Computed values

An O-on-N antisite in triclinic Hf<sub>2</sub>ON<sub>2</sub> in P1, #1 (site 1a at 0.98 0.2 0.92, in the growth that favours it most) was studied in r2SCAN with HSE06 band edges (remark: further charges may be stable), where its formation energy at the VBM for charge state +1 equals -2.01 eV.

Cl on S's site in SrBiS2F in P4/nmm (site 2c at 0.25 0.25 0.81, in the growth that favours it most) was studied in r2SCAN+rVV10 with HSE06 band edges (remark: further charges may be stable; By its imaginary polar vibration the perfect crystal would distort at 0 K, and these numbers are for the undistorted form), where its formation energy at the VBM for charge state 0 equals 0.28 eV.

A Te-on-Ge antisite in hexagonal BaGeTeO<sub>6</sub> in P-6c2, #188 (in the growth that favours it most) was studied in r2SCAN with HSE06 band edges (remark: further charges may be stable), where its formation energy at the VBM for charge state +2 equals -4.35 eV, its formation energy at the VBM for charge state +1 equals -1.30 eV and its formation energy at the VBM for charge state 0 equals 1.71 eV.

Cl on O's site in Ba5Pt2O9 in P321 (site 6g at 0.18 0.49 0.03, in the growth that favours it most) was studied in r2SCAN with HSE06 band edges, where its formation energy at the VBM for charge state +1 equals 0.49 eV and its formation energy at the VBM for charge state 0 equals 2.12 eV.

Within r2SCAN+rVV10 with HSE06 band edges, a N-for-O substitution in cubic Ba<sub>4</sub>O<sub>3</sub> in P-43m, #215 (in the growth that favours it most) is found to have a formation energy at the VBM for charge state 0 of 0.52 eV and a formation energy at the VBM for charge state -1 of 0.55 eV.

A Sc-for-Hf substitution in trigonal lithium hexafluorohafnate (Li<sub>2</sub>HfF<sub>6</sub>) in P-31m, #162 (in the growth that favours it most) was studied in r2SCAN with HSE06 band edges (remark: further charges may be stable), where its formation energy at the VBM for charge state 0 equals 0.60 eV and its formation energy at the VBM for charge state -1 equals 3.89 eV.

Within r2SCAN with HSE06 band edges, F on O's site in WO3 in Pbcn (site 8d at 0.22 0.49 0.01, in the growth that favours it most) (remark: further charges may be stable; Its formation energy is below zero at every Fermi level, so either the crystal takes up this defect in bulk, or a competing phase that would limit it isn't listed) is found to have a formation energy at the VBM for charge state 0 of -0.10 eV.

A native Zn interstitial in trigonal barium zincate (BaZnO<sub>2</sub>) in P3<sub>1</sub>21, #152 (in the growth that favours it most) was studied in r2SCAN with HSE06 band edges (remark: further charges may be stable), where its formation energy at the VBM for charge state +2 equals -3.15 eV and its formation energy at the VBM for charge state 0 equals 2.71 eV.

A Mn-for-Ag substitution in monoclinic silver tetrachloroaurate (AgAuCl<sub>4</sub>) in C2/c, #15 (in equilibrium with the phases into which the crystal would decompose) was studied in r2SCAN+rVV10 with HSE06 band edges, where its formation energy at the VBM for charge state +1 equals -0.35 eV and its formation energy at the VBM for charge state 0 equals 1.21 eV.

A Sb-for-Sn substitution in orthorhombic MgSn<sub>2</sub>O<sub>3</sub> in Pnma, #62 (site 4c at 0.36 0.25 0.83, in the growth that favours it most) was studied in r2SCAN with HSE06 band edges, where its formation energy at the VBM for charge state +1 equals 0.24 eV.

Within r2SCAN with HSE06 band edges, a Mg monovacancy in orthorhombic Mg<sub>3</sub>Nb<sub>2</sub>O<sub>8</sub> in Cmce, #64 (site 8e at 0.25 0.13 0.25, in the growth that favours it most) is found to have a formation energy at the VBM for charge state +3 of 2.04 eV.

Cl on O's site in Ba3SrO4 in Cmmm (site 4h at 0.26 0 0.5, in the growth that favours it most) was studied in r2SCAN with HSE06 band edges (remark: further charges may be stable), where its formation energy at the VBM for charge state +1 equals -2.23 eV and its formation energy at the VBM for charge state 0 equals 1.16 eV.

Within r2SCAN with HSE06 band edges, P on Si's site in Mg2SiO4 in P-3m1 (in the growth that favours it most) is found to have a formation energy at the VBM for charge state +1 of -3.41 eV and a formation energy at the VBM for charge state -1 of 7.91 eV.

Nb on Hf's site in HfGeO4 in I41/a (in the growth that favours it most) was studied in r2SCAN with HSE06 band edges, where its formation energy at the VBM for charge state +1 equals -2.84 eV, its formation energy at the VBM for charge state 0 equals 0.82 eV and its formation energy at the VBM for charge state -1 equals 5.98 eV.

A Nb-for-Ti substitution in defect spinel Zn<sub>2</sub>Ti<sub>3</sub>O<sub>8</sub> (in the growth that favours it most) was studied in r2SCAN with HSE06 band edges (remark: further charges may be stable), where its formation energy at the VBM for charge state +1 equals -3.43 eV and its formation energy at the VBM for charge state 0 equals 0.75 eV.

A Ce-for-Ac substitution in tetragonal AcSF in P4/nmm, #129 (in the growth that favours it most) was studied in r2SCAN with HSE06 band edges, where its formation energy at the VBM for charge state 0 equals 0.15 eV.

An O-for-N substitution in trigonal calcium magnesium nitride (CaMg<sub>2</sub>N<sub>2</sub>) in P-3m1, #164 (in the growth that favours it most) was studied in r2SCAN with HSE06 band edges, where its formation energy at the VBM for charge state +1 equals -1.09 eV.

Within r2SCAN with HSE06 band edges, La on Ba's site in BaPr2Sc2O7 in P42/mnm (in the growth that favours it most) (remark: further charges may be stable) is found to have a formation energy at the VBM for charge state +1 of -3.67 eV.

Within r2SCAN with HSE06 band edges, a N-for-O substitution in tetragonal praseodymium oxytelluride (Pr<sub>2</sub>O<sub>2</sub>Te) in I4/mmm, #139 (in the growth that favours it most) (remark: further charges may be stable) is found to have a formation energy at the VBM for charge state -1 of 1.60 eV.

Within r2SCAN with HSE06 band edges, a native Sr interstitial in monoclinic Sr<sub>2</sub>Bi<sub>2</sub>O<sub>5</sub> in P2<sub>1</sub>/m, #11 (in the growth that favours it most) (remark: further charges may be stable) is found to have a formation energy at the VBM for charge state +2 of -1.03 eV.

Si on Ge's site in rutile GeO2 in P42/mnm (in the growth that favours it most) was studied in r2SCAN with HSE06 band edges, where its formation energy at the VBM for charge state +1 equals 0.46 eV and its formation energy at the VBM for charge state 0 equals 0.69 eV.

A native F interstitial in orthorhombic NH<sub>4</sub>CsF<sub>2</sub> in Pnma, #62 (in equilibrium with the phases into which the crystal would decompose) was studied in r2SCAN with HSE06 band edges, where its formation energy at the VBM for charge state +1 equals 0.65 eV.

A Nb-for-Mo substitution in β-magnesium molybdate (site 4i at 0.27 0 0.91, in the growth that favours it most) was studied in r2SCAN with HSE06 band edges, where its formation energy at the VBM for charge state +2 equals 0.02 eV, its formation energy at the VBM for charge state 0 equals 2.12 eV and its formation energy at the VBM for charge state -1 equals 4.12 eV.

Within r2SCAN with HSE06 band edges, C on N's site in La3ONS2 in C2/m (in the growth that favours it most) is found to have a formation energy at the VBM for charge state +2 of 0.28 eV.

A Co-for-W substitution in rhombohedral La<sub>6</sub>WO<sub>12</sub> in R-3, #148 (in the growth that favours it most) was studied in r2SCAN with HSE06 band edges, where its formation energy at the VBM for charge state +2 equals 1.14 eV, its formation energy at the VBM for charge state +1 equals 2.19 eV, its formation energy at the VBM for charge state 0 equals 3.42 eV, its formation energy at the VBM for charge state -1 equals 4.66 eV, its formation energy at the VBM for charge state -2 equals 6.46 eV and its formation energy at the VBM for charge state -3 equals 8.77 eV.

A Mo-for-vanadium substitution in monoclinic V<sub>2</sub>O<sub>3</sub>(SeO<sub>3</sub>)<sub>2</sub> in P2<sub>1</sub>/c, #14 (site 4e at 0.04 0.17 0.43, in the growth that favours it most) was studied in r2SCAN+rVV10 with HSE06 band edges (remark: further charges may be stable), where its formation energy at the VBM for charge state +1 equals -2.11 eV and its formation energy at the VBM for charge state 0 equals 0.39 eV.

Interstitial O in MoO3 in Pna21 (in the growth that favours it most) was studied in r2SCAN with HSE06 band edges, where its formation energy at the VBM for charge state +2 equals -0.04 eV and its formation energy at the VBM for charge state +1 equals 0.87 eV.

Interstitial Ba in Ba4Ga2O7 in P21/c (in the growth that favours it most) was studied in r2SCAN with HSE06 band edges (remark: further charges may be stable), where its formation energy at the VBM for charge state +2 equals -3.64 eV and its formation energy at the VBM for charge state 0 equals 4.32 eV.

A Gd-for-Hf substitution in rhombohedral hafnium disulfide (HfS<sub>2</sub>) in R-3m, #166 (in the growth that favours it most) was studied in r2SCAN+rVV10 with HSE06 band edges, where its formation energy at the VBM for charge state -1 equals 2.15 eV.

Within r2SCAN+rVV10 with HSE06 band edges, a Nb-for-Hf substitution in trigonal hafnium molybdate (HfMo<sub>2</sub>O<sub>8</sub>) in P-31c, #163 (site 4f at 1/3 2/3 0.03, in the growth that favours it most) is found to have a formation energy at the VBM for charge state +1 of -2.70 eV, a formation energy at the VBM for charge state 0 of 0.97 eV and a formation energy at the VBM for charge state -1 of 5.27 eV.

Cl on S's site in zinc-blende ZnS in F-43m (in the growth that favours it most) was studied in r2SCAN with HSE06 band edges, where its formation energy at the VBM for charge state -1 equals 5.28 eV.

A Cl-for-O substitution in orthorhombic silver(III) oxide (Ag<sub>2</sub>O<sub>3</sub>) in Fdd2, #43 (site 8a at 0 0 0.09, in equilibrium with the phases into which the crystal would decompose) was studied in r2SCAN with HSE06 band edges (remark: further charges may be stable), where its formation energy at the VBM for charge state +1 equals 0.14 eV.